First-principles data

According to r2SCAN on r2SCAN+rVV10 geometries, one He atom in amorphous phase of Ta3N5 (remark: not checked against measurements; a learned potential made the glass; in some cells counted from a lower form of the glass) has a barrier to diffusion (highest point of the easiest path through the glass, relative to the lowest site, median over 5 cells) of 1.62 eV.

At the rev-vdW-DF2 on r2SCAN+rVV10 geometries level, one Ne atom in amorphous phase of TiSi2O6 (at one cell's bottleneck, in a ring of 2 Ti, 4 Si and 6 O atoms, centred 1.91 Å from the nearest atom of the undisturbed glass, closest contact Ne to O 2.45 Å) (remark: not checked against measurements; a learned potential made the glass; counted from a lower form of the glass) shows a barrier to diffusion (highest point of the easiest path through the glass, relative to the lowest site) of 0.64 eV.

At the rev-vdW-DF2 on r2SCAN+rVV10 geometries level, one H2O molecule in amorphous phase of La2Si2O7 (at one cell's bottleneck, in a ring of 2 La, 4 Si and 6 O atoms, centred 1.7 Å from the nearest atom of the undisturbed glass, closest contact H to O 1.52 Å) (remark: not checked against measurements; a learned potential made the glass; for the intact gas, which may also react with the glass; a lower path may be missing; the energy may include a settling of the glass; a lower site may be missing) shows a barrier to diffusion (highest point of the easiest path through the glass, relative to the lowest site) of 1.85 eV.